| Compound | System | Functional | Quadrupole coupling eQVzz/h of ⁶⁷Zn [MHz] | Field-gradient asymmetry η | Net spin on the atom (in its Voronoi cell) [electrons] | Net s spin on the atom (in its PAW sphere) [electrons] | Net p spin on the atom (in its PAW sphere) [electrons] | Net d spin on the atom (in its PAW sphere) [electrons] |
|---|---|---|---|---|---|---|---|---|
| zinc(II) oxide | Mg–vacancy defect pair (Mg<sub>Zn</sub>–V<sub>Zn</sub>), charge 0, spin 1, about C1 symmetry, nucleus: Zn with 4 O at 1.94 to 2.01 Å, 2.01 Å from the atom with the most spin | HSE06 | 17.7 | 0.32 | 0.005 | -0.005 | -0.006 | 0.016 |